DFT results

alpha-quartz silica, oxygen vacancy, spin state with total moment 0 μB for defect charge +2 and 1 μB for defect charge +1 / r2SCAN (remark: one charge is never the lowest (negative U); other motions may carry the capture; the carrier changes its orbital on the way; one vibration describes it poorly; such barriers missed their lab check, and real ones can be far lower) / Marcus barrier for electron capture in charge state +2 0.33 eV